Simulation summary

Crystal, Space group, System, Method, Remark, Result
BeSnPSb, Cc, -, HSE06 hybrid DFT, -, calculated band gap 0.7 eV
CoNiCu, P4/nmm, -, DFT-LDA, doubtful: it includes the strain energy of another functional's geometry, formation enthalpy 0.0 eV per atom
anti-Ruddlesden–Popper Ca₄Bi₂O, -, +3% isotropic strain within the (100) plane, r2SCAN meta-GGA, -, conduction-band effective mass 0.25 m_e
Al₂TiO₅, Pnnm, keeping the Al₂SiO₅ lattice, r2SCAN meta-GGA, -, conduction-band effective mass 2.12 m_e